Calculated properties

Formula; Case; Functional; Remark; Energy of the most strongly bound state found (relative to the separated reactants) [eV]; Reaction energy (from the most strongly bound state found to the separated products) [eV]
amorphous HfF4; ligand transfer F* + TiCl4 → Cl* + TiFCl3, which hands Cl to a top Hf atom (originally bonded to 6 F), lateral cell area of 1.39 nm²; HSE06-D3(BJ)//r2SCAN+rVV10; "not checked against measurements; one site of one small amorphous model"; -0.98; 0.93